compound; space group; case; method; result
MgS4Se2Zn5; P3m1; (0001)-plane biaxial strain: -1%; optPBE-vdW; calculated smallest direct gap 1.476 eV
Ba2NiO4Sr; C2/c; -; r2SCAN+rVV10; energy of formation -2.4 eV/atom